Task: estimate the r2SCAN+U result for AgCrF6Ni (P-31c).
Answer: electron mass (in the ab plane) 3.9 m_e and electron mass (along c) 2.5 m_e

Task: estimate the r²SCAN result for Co2CrMn5 (I4/mmm).
Answer: electrons per atom (filled shells, Cr 3d) 5.0, band centre from the Fermi level (filled shells, Cr 3d) -2.94 eV, electrons per atom (filled shells, Mn 3d) 5.7, band centre from the Fermi level (filled shells, Mn 3d) -3.18 eV, electrons per atom (filled shells, Co 3d) 7.9 and band centre from the Fermi level (filled shells, Co 3d) -2.23 eV